Calculated properties

formula & case & functional & remark & nuclear quadrupole coupling constant C_Q of ⁶⁷Zn [MHz] \\
\hline
amorphous InGaZnO4 cooled from the melt at 270 K/ps & Zn atom (bonded to 3 O and 1 H; to 3 O without the defect; 1.89 Å from the defect) at an O vacancy holding two H (charge 0; as two H on metals; the missing O was bonded to 2 In and 1 Ga; nearest metals Ga at 1.8 Å, In at 2.3 Å, Zn at 2.8 Å, In at 2.9 Å and Zn at 3.5 Å) & LAK on r2SCAN geometries & such values missed their lab check; a learned potential made the glass; includes a lasting rearrangement of the glass & 44.3 \\